Al2CS [I-42d, no. 122] was studied in GW (G0W0 from HSE06), where its calculated band-gap energy equals 3.18 eV.
Within r2SCAN+rVV10, SrScPt [P4/nmm, no. 129] is found to have a calculated band-gap energy of 0.00 eV.
Within HSE06 hybrid DFT, CaMnSe2 [R-3m, no. 166] is found to have a calculated band-gap energy of 2.81 eV.
Ruddlesden–Popper Sr3Ti2O7 was studied in HSE06 hybrid DFT, where its calculated band-gap energy equals 3.46 eV. Measurements on Sr3Ti2O7 (I4/mmm) find a band gap of 3.2 eV (layered perovskite).
PbIn2O5 [Cmcm, no. 63] was studied in DD-r2SCANH with spin-orbit coupling, where its calculated band-gap energy equals 2.28 eV.
Within HSE06 hybrid DFT, CaSiP2 [I-42d] is found to have a calculated band-gap energy of 2.05 eV.
Within HSE06 hybrid DFT, NaIO3 (sodium iodate) [R3m, no. 160] is found to have a calculated band-gap energy of 3.47 eV.
Within HSE06 hybrid DFT, KCu2NbS4 [Ama2, no. 40] is found to have a calculated band-gap energy of 2.68 eV.
Sr2OF2 [P-3m1, no. 164] was studied in r2SCAN meta-GGA, where its calculated band-gap energy equals 4.86 eV.
La2SnSe [R-3m, no. 166] was studied in HSE06 hybrid DFT, where its calculated band-gap energy equals 0.00 eV.
Within r2SCAN+U, Li4Fe3GaO8 [R-3m, no. 166] is found to have a calculated band-gap energy of 1.99 eV.
HgGeTe [P3m1] was studied in HSE06 hybrid DFT, where its calculated band-gap energy equals 0.00 eV.
rock-salt silicon monotelluride was studied in HSE06 hybrid DFT, where its calculated band-gap energy equals 0.00 eV. Measurements on SiTe (amorphous) find an optical gap of 1.24 eV (mobility edge to mobility edge transition, pump-probe reflectivity).
Within HSE06 hybrid DFT, Ca2OI2 [Ibam, no. 72] is found to have a calculated band-gap energy of 4.53 eV.
Within HSE06 hybrid DFT, YNb2O5N [P1] is found to have a calculated band-gap energy of 3.64 eV.
Within r2SCAN+rVV10, RbK(OH)2 [I4/m, no. 87] is found to have a calculated band-gap energy of 4.92 eV.